First-principles data

α-cristobalite SiO2(101) with 4.9 single silanols per nm², reaction O-SiCl3* + H2O + pyridine → O-SiCl2(OH)* + pyridine·HCl (co-reactant's ligand exchange; following O-H* + SiCl4 → O-SiCl3* + HCl; the grafted Si is bonded to one O of the surface), 1.63 nm² cell
functional: r²SCAN+rVV10
remark: the saddle covers only a later part of the step; so low a frequency is only rough
TS imaginary frequency (lower bound): 109 cm⁻¹

rutile-type TiO2 with 1 substitutional Ga on the Ti sublattice and 1 interstitial Li per 16-formula-unit cell, most stable configuration found, fully relaxed cell, monoclinic Cm, parent rutile axes with a ≤ b, monodomain, constant strain, T = 0 K
functional: r²SCAN+rVV10 with PBEsol's Born charges and ε∞
remark: this method missed its lab check; the rutile cell can't hold a distortion that may lower it; undoped rutile TiO2 comes out much too soft
min. principal dielectric constant (static): 82.0
intermediate principal static dielectric constant: 98.2
highest principal value of the static permittivity tensor: 139

(0001)-oriented β-Si3N4 with 6.0 NH2 and 6.0 NH surface species per nm², band of the antisymmetric Si-N stretch of N bonded to Hf and two Si (one mode per cell) at the reacting site after the step N-H* + HfI4 → N-HfI3* + HI, 1.5 nm² supercell
functional: rev-vdW-DF2
remark: such values missed their lab check in r2SCAN+rVV10; the product may have lower forms
vibrational frequency in the harmonic approximation: 1019 cm⁻¹

bare a-HfO2 modified by 2:1 Cl-for-O replacement (2.5/nm²), recoil ejection of HfCl4 from the surface, outward-normal kick to the whole HfCl4 group incl. shared ligands, 2 Hf-O and 4 Cl-Hf bonds to the surface, Hf 2.38 Å below the highest atom, 1.19 nm² cell, 0 K, one trajectory, 12.88 eV recoil
functional: r²SCAN molecular dynamics
remark: may be off, as the trajectory didn't conserve energy well; a learned potential made the glass
magnetic moment summed over the atomic spheres of the HfCl4 at 20.04 fs: 0.00 Bohr magnetons
magnetic moment summed over the atomic spheres of the HfCl4 at 41.04 fs: 0.00 Bohr magnetons
magnetic moment summed over the atomic spheres of the HfCl4 at 71.04 fs: 0.00 Bohr magnetons
magnetic moment summed over the atomic spheres of the HfCl4 at 107.04 fs: 0.00 Bohr magnetons
magnetic moment summed over the atomic spheres of the HfCl4 at 155.04 fs: 0.00 Bohr magnetons
magnetic moment summed over the atomic spheres of the HfCl4 at 215.04 fs: 0.00 Bohr magnetons

a-SiBCN (8 at.% H, Si28B24N54C8H10 supercell), reaction Si-N + CH3OH → Si-OCH3 + H-N of one molecule with one Si-N bond, at the bond giving the lowest saddle point located
functional: r²SCAN on r²SCAN+rVV10 geometries
remark: barely checked against measurements; the glass is a bond-switching model; this glass's gap and easiest reactions may be those of defects; probably about 0.2 eV too low, to judge by coupled cluster on molecules
Ea (from the molecule's lowest state next to the bond): 0.42 eV

Zn2SnO4 (P4122) doped with Ti on 3.12% of the Zn sites (7.7×10²⁰ cm⁻³), neutral impurity under periodic boundary conditions, site surrounded by 6 O, cell held at the undoped r2SCAN lattice, without spin-orbit coupling
functional: TASK on r²SCAN geometries
remark: not checked against measurements
proportion of the CBM wavefunction residing on Ti: 6.9 %
conduction-band-edge spin splitting ΔEc (minority − majority): 0.032 eV

oxidative reaction between the HO2⁻ ion and the Si–H bond of Si(SiH3)3–H (a molecular model of silicon) in aqueous medium, 4 additional explicit water molecules, 1 M etchant, stepwise oxidation
functional: LC-ωPBE-D3(BJ)/SMD//B3LYP-D4
remark: this method missed its lab check
ΔG‡ at 25 °C (maximum rise in G from the reactants or any prior minimum): 122.8 kJ/mol
per-bond log10 TST rate (rate in s⁻¹) for 1 M etchant at T = 25 °C: -8.7

one Ne atom on free-standing pristine monolayer 1H-MoTe2
functional: r²SCAN+rVV10
zero-point vibrational energy (ZPVE) correction at the penetration transition state, referenced to the free gas: 0.044 eV

zinc-blende silicon carbide, Si_i center, 3C polytype, charge +2, spin 1, about C3v symmetry, nucleus: Si with 4 C at 1.82 to 2.01 Å and 1 Si at 2.38 Å, 2.38 Å from the atom with the most spin, mean of 3 alike
functional: HSE06
remark: the ground state is unsure; the cell is far too small for this state; the isotropic part lacks core polarization
isotropic hyperfine constant a(²⁹Si): -2.30 MHz
b(²⁹Si) (A∥ = a + 2b): -0.67 MHz

bare GaAs(110) slab, etch step (*As)(*Br)GaBr2 → the surface without it + GaBr3(g) (GaBr3 leaving; once the site has reacted with 3 Br2), 1.35 nm² supercell
functional: rev-vdW-DF2//r²SCAN+rVV10
remark: not checked against measurements
energy change on reaction to the separated products: 1.01 eV

ZrO2:La (Pca2₁, 6.25% cation-site substitution, 1.56% of O sites vacant for charge balance), (111) film, εxx = εyy = -3%, single SQS cell (Zr30La2O63), lowest unconstrained switching pathway found, 32 f.u. switched
functional: r²SCAN+rVV10
volume per cation at the transition state: 33.50 Å3
calculated energy band gap (at the transition state): 3.46 eV

germanium (100) (clean p(2×2) asymmetric-dimer starting surface, HCl uptake 0.8 nm⁻²), recoil ejection of GeCl from the surface, whole GeCl group kicked along the outward surface normal, 3 Ge–Ge bonds to the surface, group's Ge atom 2.04 Å below the topmost atom, 1.28 nm² cell, 0 K
functional: RPBE on r²SCAN geometries
remark: the same calculation in r2SCAN missed its lab check on differences between elements' cohesive energies
unrelaxed removal energy of neutral GeCl (all atoms fixed): 3.84 eV

atomic H adsorbed on Mo(321) precovered with 5.4 I per nm², 1.11 nm² cell
functional: rev-vdW-DF2
net Bader charge of the adsorbate: -0.43 e
ΔΦ_ads: 0.00 eV
highest harmonic vibrational frequency of the adsorbate: 1231 cm⁻¹

Hf(NEtMe)4 adsorbed on bare Ti(0001), coverage 0.64 per nm², reacted: split into HfC12H30N4 (on Ti) and 2 × H (on Ti), 3 C-H bonds opened and 1 Hf-H and 1 Hf-C bonds formed
functional: rev-vdW-DF2
remark: the same calculation in r2SCAN+rVV10 missed its lab check; other products may be lower
reactive adsorption energy relative to the gas-phase molecule (negative = exothermic): -6.64 eV

net reaction RhH(PF3)4 + 1/2 O3 → Rh + 4 PF3 + 1/2 O2 + 1/2 H2O (solid Rh, all other species gaseous)
functional: ωB97M-V with measured sublimation enthalpies
remark: this method missed its lab check
enthalpy change of the reaction at 298 K: -0.71 eV

bare (110) surface of RuAl, ordered monolayer of the thiol C8H18S (R-SH → RS* + ½ H2, R = octyl), molecules packed at 3.99 per nm², 1 to a cell
functional: r²SCAN+rVV10 on rev-vdW-DF2 geometries
remark: this kind of calculation missed its lab check; r2SCAN+rVV10's magnetism here may be an artefact; such changes were mostly too negative
ΔΦ: -1.26 eV

monoclinic zirconia, Si_Zr-Cl_O pair, charge 0, spin 1/2, on the O site with 3 Zr at a mean 2.09 Å, about C1 symmetry, nucleus: O with 4 Zr at 2.12 to 2.31 Å, 2.12 Å from the atom with the most spin
functional: HSE06
remark: this charge is never the stable one
oxygen-17 hyperfine interaction tensor eigenvalue closest to zero: 6.49 MHz
intermediate-magnitude principal value of the ¹⁷O hyperfine tensor: 8.97 MHz
largest-magnitude principal value of the ¹⁷O hyperfine tensor: -11.7 MHz
core-polarization contribution to the ¹⁷O isotropic hyperfine coupling constant: 3.03 MHz

S-for-anion substituted P42/nmc ZrO2, 1.56% of the anion sites, Zr32O63S cell at its equilibrium lattice parameters
functional: HSE06
remark: the same calculation in r2SCAN+rVV10 missed its lab check; the tetragonal cell is distorted, and is tetragonal only on average; functionals disagree widely
⟨ε^S⟩, static relative permittivity: 28.6
lowest principal low-frequency permittivity at constant strain, electronic plus ionic: 19.2
intermediate principal static dielectric constant at constant strain: 27.4
highest principal static relative permittivity at constant strain: 39.3

HfCp(NMe2)3 adsorbed on bare CoSi2(111), ending in a Si-Co-Si trilayer, coverage 0.91 per nm², intact
functional: rev-vdW-DF2
remark: not checked against measurements; partly dissociated, with a bond stretched by over 18%
E_ads (negative for stable adsorption): -2.16 eV

wurtzite-structure AlN containing 8.33 at.% gallium and 8.33 at.% gadolinium relative to total cations, stress-free, single Al40Ga4Gd4N48 special quasirandom structure, lowest-barrier path found without constraints for polarization reversal in 48 formula units
functional: r²SCAN+rVV10
remark: 4f levels left out
volume per cation at the transition state: 22.50 Å3
saddle-point c/a ratio: 1.619
calculated energy band gap (at the transition state): 3.52 eV

Si(001)-2×1 with adsorbed H on all spectator sites, band of the Si-Cl stretch of Cl bonded to Si (mixed with the motion of the slab's own bonds; rock of SiH3 bonded to Si; one mode per cell) at the reacting site after the step SiH3Cl(g) → SiH3* + Cl* (at the two atoms of one dimer (bare Si and bare Si)), 2.4 nm² supercell
functional: rev-vdW-DF2
remark: not checked against measurements; the product may have lower forms
IR intensity per cell from the dynamic dipole normal to the surface: 8.1 km/mol

zinc blende Zn0.67Mg0.33O with Be on 4.17% of the cation sites, stress-free, one quasi-random Zn30Mg16Be2O48 cell
functional: GGA-PBEsol
remark: not checked against measurements
lattice parameter a: 4.520 Å

zinc-blende cadmium telluride (F-43m), Zn_Cd center
functional: r²SCAN+rVV10 with HSE06 band edges
only stable charge state: 0.00 e

wurtzite AlN (P63mc), C on N's site next to C on N's site, charge +3, spin 1/2, about Cs symmetry, nucleus: C with 1 C at 1.34 Å and 2 Al at 2.05 to 2.24 Å, part of the defect and with the most spin
functional: DD-PBE0 on HSE06 geometries
¹³C isotropic hyperfine parameter a_iso: 23.3 MHz
¹³C anisotropic hyperfine parameter b (A∥ = a + 2b): 30.9 MHz
net unpaired spin inside the atomic Voronoi polyhedron: 0.334 electrons

Ni(CH2CHCH2)2 on Ni-terminated δ-Ni2Si(100) (b < a < c setting) with 2.9 N(CH3)2 nm⁻² preadsorbed, 1.05 nm² surface supercell
functional: RPBE//rev-vdW-DF2
remark: the same calculation in rev-vdW-DF2 missed its lab check on clean surfaces; the layer rearranges into a higher form than its reference, and a lower one may exist; an adsorbed state may be short-lived; it binds differently on the clean surface
E_ads − E_ads(clean surface), positive if weaker: 2.25 eV

bare rutile SnO2(110), ordered monolayer of the carboxylic acid C9H18O2 (R-COOH → RCOO* + H*, R = octyl, H* on a surface anion)
functional: r²SCAN+rVV10 on rev-vdW-DF2 geometries
remark: not checked against measurements; sensitive to the slab's thickness; a small difference, which magnifies errors; at one density or more, not every molecule is bonded to the surface; at one density or more, protons moved, so the layer isn't quite the equation's product
reaction energy per additional molecule as coverage goes from 3.11 to 4.66 nm⁻² (negative if favourable): -1.5 eV

GaSb (F-43m) with Sn on 3.12% of the Sb sites (5.5×10²⁰ cm⁻³), periodic array of neutral dopants, at the undoped r2SCAN+rVV10 lattice, no spin-orbit coupling
functional: TASK on r²SCAN geometries
remark: not checked against measurements
dopant scattering strength for holes 0.30 eV from the band edge at scattering vector 0.52 Å⁻¹, as rms matrix element times cell volume: 81 eV Å³

hexagonal tantalum nitride (P-6m2), Ar bound to the Ta vacancy, Ar with 6 N and 8 Ta neighbors
functional: r²SCAN+rVV10 on rescaled r²SCAN geometries
remark: not checked against measurements; the small cell strains the interstitial, raising its energy; a lower, broken-up form of the interstitial isn't counted
ZPE-uncorrected E_bind(Ar_i–vacancy) with attraction taken as positive: 10.37 eV
trapping energy of interstitial argon at the vacancy (positive if trapping is favourable, including r2SCAN zero-point energy): 10.39 eV

intermediate formed when SiHCl3 oxidatively adds to RhCl(CO) in the gas phase to afford RhH(SiCl3)Cl(CO), multiplicity = 3, bonds present: both old and new
functional: ωB97X-D3(BJ)
Si-H internuclear distance for the bond broken in going from reactants to products: 1.56 Å
Mayer bond order for the silicon–hydrogen bond that undergoes cleavage in the reaction: 0.67
Rh-Si internuclear distance for the bond formed in going from reactants to products: 2.47 Å
Mayer bond order for the rhodium–silicon bond established in the course of the reaction: 0.47
Rh-H internuclear distance for the bond formed in going from reactants to products: 1.80 Å
Mayer bond order for the rhodium–hydrogen bond established in the course of the reaction: 0.31

surface reaction (CH3)3CNH2* → CH3C(CH2)(CH3)NH2* + H* on the (111) face of iridium at an initial methylcyclopentadienyl (MeCp) coverage of 1.9 nm⁻², 1.61 nm² surface supercell
functional: rev-vdW-DF2
remark: this method missed its lab check on clean surfaces' barriers; the clean surface's cell may differ in width
transition-state energy relative to that on the clean surface, both referenced to the gas phase: 0.53 eV

amorphous In-Ga-Zn-O (In:Ga:Zn = 1:4:1), O atom (bonded to 2 Ga and 1 Zn at 1.83 to 2.07 Å), no defects, quench #3
functional: HSE06 on r²SCAN geometries
remark: such values missed their lab check; a learned potential made the glass
¹⁷O quadrupole coupling constant (C_Q): 6.10 MHz

N diffusion along the Σ3 (111)[1-10] symmetric tilt grain boundary in fcc Cu
functional: r²SCAN
remark: this method missed its lab check
diffusion barrier of interstitial N along [1-10]: 1.08 eV
diffusion barrier of interstitial N along [11-2]: 1.08 eV